Task: estimate the PBEsol result for cubic Cs2InBiI6 [Fm-3m] ((111) in-plane biaxial strain of +1.5%).
Answer: E(ε) − E(0) 0.873 meV per atom and mean in-plane stress σ∥ (positive = tensile) 0.216 GPa

Q: What does SevenNet-l3i5 (machine-learned potential) give for rhombohedral BaTa2As2O11 [R-3m] (shear strain of +4.5% between the [1-100] and [11-20] directions)?
A: The E(ε) − E(0) is 5.152 meV per atom and the shearing stress (τ) is 2.258 GPa.

Q: What does rSCAN give for scheelite-type KTcO4 ((001) in-plane biaxial strain of -0.8%)?
A: The E(ε) − E(0) is 0.474 meV per atom and the mean in-plane stress σ∥ (positive = tensile) is -0.372 GPa.

Task: estimate the PET-OMat-S (machine-learned potential) result for antiperovskite Ti3InN ((001) in-plane biaxial strain of -1%).
Answer: E(ε) − E(0) 1.472 meV per atom and mean in-plane stress σ∥ (positive = tensile) -1.569 GPa